First-principles data

| compound | system | theory | remark | mean ICOHP of the intact back bonds to Sr before the modification (surface O bonded to 1 H of the added atoms) [eV] | mean ICOHP of the intact back bonds to Sr after the modification (surface O bonded to 1 H of the added atoms) [eV] |
|---|---|---|---|---|---|
| SrO-terminated tetragonal SrTiO3(001), hydroxylated and reconstructed, with bridging OH (two Sr each) and lattice OH, plus 1.7 adsorbed HCl per nm² | cell area 1.21 nm² | r2SCAN+rVV10 | a rebuilt layer, which a real surface needn't reach; from a provisional projection | -1.12 | -0.87 |